DFT results

bare (0001) surface of β-Si3N4, band of the N-C stretch of CH3 bonded to N (mixed with the C-C stretch of CH3 bonded to C; skeletal bend at Si bonded to four N; the lower in wavenumber of 2 such; one mode per cell) at the reacting site after the step Hf(NEtMe)4 → Hf(NEtMe)3* + NEtMe*, simulation cell of 1.5 nm² | rev-vdW-DF2 (remark: not checked against measurements; the product may have lower forms) | out-of-plane IR intensity per cell: 0.1 km/mol
(0001) surface of fluorinated α-Al2O3, 15.3 F atoms/nm², reaction Al* + 3 F* + 2 SiH4(g) → Al vacancy + AlH2F(g) + 2 SiH3F(g) at a top Al atom (originally bonded to 3 O and 3 F), cell area 1.37 nm² | RPBE//r²SCAN+rVV10 (remark: r2SCAN+rVV10 missed its lab check on which materials etch) | overall reaction energy per removed atom: 3.59 eV
3C-carborundum, O-for-C substitution, 3C polytype, charge +1, spin 1/2, about Td symmetry, nucleus: C with 4 Si at 1.88 to 1.89 Å, 3.59 Å from the atom with the most spin, mean of 6 alike | hybrid DFT (HSE06) (remark: the cell is far too small for this state) | smallest-magnitude principal component of the carbon-13 HFC tensor: 17.4 MHz | principal ¹³C hyperfine coupling constant of intermediate magnitude: 17.5 MHz | largest-magnitude principal component of the carbon-13 HFC tensor: 17.5 MHz | core polarisation term of the ¹³C isotropic HFCC: 0.57 MHz
gas-phase bond fission of CoBr3 yielding CoBr2 + Br | PBE0-D3(BJ)//ωB97X-D3(BJ) (remark: not checked against measurements) | energy required to break the bond at T = 0 K: 1.48 eV